DFT results

formula; symmetry; case; method; IP [eV]
calcium zinc oxysulfide; P6_3mc; (11-20) facet, 5.6 Å thick film; DFT (r2SCAN); 5.30
platinum diselenide; R-3m; atomically thin sheet, layer count 5; HSE12s; 5.33
BaGeO3; P212121; (100) surface, 4.6 Å film; HSE12; 7.07
MgCd2Te3; Cmc2_1; (110) facet, 9.0 Å thick film; GAM; 5.46